First-principles data

PBE run on Ca5Ga3 in I4/mcm, No. 140 finished: total magnetic moment per atom = 0.00 μB per atom